Computed values

Within DFT (PBEsol), the band of the Hf-N stretch of N bonded to two C and Hf (mixed with the rock of CH3 bonded to C; the higher in wavenumber of 2 such; one mode per cell) at the reacting site before the step O-H* + (O)2Hf(NEtMe)2* → (O)3Hf(NEtMe)* + HNEtMe (earlier: Hf(NEtMe)4 binds at O-H and loses NEtMe as HNEtMe, then the grafted group loses NEtMe as HNEtMe to another O-H) on a-SiO₂ with 4.1 surface OH sites per nm² (simulation cell of 1.5 nm²) (remark: not checked against measurements; one small patch, and a learned potential made the glass; rough, from few k-points) is found to have a sum of the two in-plane components of the infrared intensity per cell of 130 km/mol.

Within DFT (PBEsol), the band of the O-H stretch of weakly hydrogen-bonded OH bonded to Ga (one mode per cell) at the reacting site before the step O-H* + AlMe3 → O-AlMe2* + CH4 on a-InGaZnO₄ with 6.9 surface OH sites per nm² (simulation cell of 1.2 nm²) (remark: not checked against measurements; one small patch, and a learned potential made the glass; rough, from few k-points) is found to have a sum of the two in-plane components of the infrared intensity per cell of 430 km/mol.

Within DFT (PBEsol), the band of the skeletal bend at CH bonded to two C and Hf (the 2nd highest in wavenumber of 3 such; 2 modes per cell) at the reacting site after the step Si-H* + Hf(MeCp)2Me(OMe) → Si-Hf(MeCp)2(OMe)* + CH4 on 2×1-reconstructed (100) face of silicon with one hydrogen atom chemisorbed on every dimer atom (simulation cell of 1.2 nm²) (remark: not checked against measurements; the product may have lower forms; rough, from few k-points) is found to have a sum of the two in-plane components of the infrared intensity per cell of 26 km/mol.

The band of the Si-C stretch of CH3 bonded to Si (mixed with the skeletal bend at Si bonded to C and three N; symmetric Si-N stretch of NH bonded to two Si; the higher in wavenumber of 2 such; one mode per cell) at the reacting site after the step N-H* + SiMe2(NMe2)2 → N-SiMe(NMe2)2* + CH4 on β-Si3N4(0001) with 6.0 NH2 and 6.0 NH per nm² (1.5 nm² cell) was studied in DFT (PBEsol) (remark: not checked against measurements; the product may have lower forms; rough, from few k-points), where its sum of the two in-plane components of the infrared intensity per cell equals 180 km/mol.